Formula, Symmetry, System, Theory, Remark, Result
HfZrO4, Pc, "S on O's site, on the O site with 2 Hf + 1 Zr neighbours at a mean 2.11 Å, net spin 1 μB at charge +3 and 0 μB at charge +2, in a metastable form at charge +2", HSE, one charge is never the lowest (negative U), triple donor level (3+/2+) above Ev 0.86 eV; triple donor level (3+/2+) below Ec 4.76 eV
amorphous Ga-Zn-O with Ga:Zn = 1:2, -, "O atom (bonded to 1 Ga and 2 Zn; 3.22 Å from the defect) at an O vacancy holding one H (charge -1; as H on metal; the missing O was bonded to 1 Ga and 3 Zn; nearest metals Zn at 1.8 Å, Zn at 1.9 Å, Ga at 2.3 Å, Zn at 2.4 Å and Zn at 3.3 Å)", LAK on r2SCAN geometries, "such values missed their lab check; a learned potential made the glass; metals trap two of the electrons, and in HSE06 such forms are almost never as stable as charge +1; includes a lasting rearrangement of the glass", ¹⁷O quadrupole coupling constant (C_Q) 4.08 MHz
"In-Ga-Zn oxide (amorphous, 2:1:2 metal atomic ratio)", -, "random atom, non-defective", LAK ΔSCF on r2SCAN geometries, not checked against measurements; a learned potential made the glass, "mean core-level binding-energy shift ΔEB of O 1s (3 sites bonded to 2 In and 2 Ga, zero at the O average of the defect-free film) 0.26 eV; O 1s BE shift vs. the defect-free film's O mean (average of the 5 sites with 2 In, 1 Ga, and 1 Zn nearest neighbors) 0.10 eV; mean core-level binding-energy shift ΔEB of O 1s (8 sites bonded to 2 In and 2 Zn, zero at the O average of the defect-free film) -0.10 eV; mean core-level binding-energy shift ΔEB of O 1s (7 sites bonded to 3 In and 1 Zn, zero at the O average of the defect-free film) -0.06 eV; O 1s BE shift vs. the defect-free film's O mean (average of the 6 sites with 1 In, 1 Ga, and 1 Zn nearest neighbors) -0.14 eV; O 1s BE shift vs. the defect-free film's O mean (average of the 3 sites with 1 In, 1 Ga, and 2 Zn nearest neighbors) 0.13 eV"
the reaction SiBrCH3* → CH3* + SiBr* on Si/Ti-terminated C54-TiSi2(131) (axes a < b < c), -, -, optB88-vdW//rev-vdW-DF2, "the same calculation in rev-vdW-DF2 missed its lab check; the saddle has no imaginary mode on a rigid slab; the barrier may be too low, as DFT didn't follow the whole path", energy barrier for the surface reaction from the adsorbed initial state 1.28 eV
AlHI on η2-CuAl(001) with mixed Al/Cu termination (cell axes ordered b < c < a), -, -, RPBE//rev-vdW-DF2, the same calculation in rev-vdW-DF2 missed its lab check, E_f relative to Al(s) and HI(g) -1.42 eV
"In-Ga-Zn oxide (amorphous, 5:1:3 metal atomic ratio)", -, "Ga atom (bonded to 4 O; 3.62 Å from the defect) at an O vacancy (charge +2; the missing O was bonded to 2 In and 2 Zn; nearest metals In at 2.3 Å, In at 2.5 Å, Zn at 2.5 Å, Zn at 2.7 Å and Zn at 2.8 Å)", HSE06 on r2SCAN geometries, "such values missed their lab check; a learned potential made the glass; includes a lasting rearrangement of the glass; the sign means little, as η is near 1", ⁷¹Ga C_Q 21.3 MHz
HfO2, Pca21, "Zr on Hf's site next to Zr on Hf's site, charge -1, spin 1/2, about C1 symmetry, nucleus: Hf with 7 O at 2.04 to 2.27 Å, 3.52 Å from the atom with the most spin", HSE, the electron may be partly the host's own, net unpaired spin inside the atomic Voronoi polyhedron 0.002 electrons; d-orbital spin population in the atom's PAW sphere 0.002 electrons
gallium mononitride (GaN), -, "boron–nitrogen complex (B(Ga)–N(i)), charge +1, Cs symmetry, local vibrational mode: the 2nd highest of 8", HSE06 at r2SCAN's lattice, -, vibrational frequency in the harmonic approximation 827 cm^-1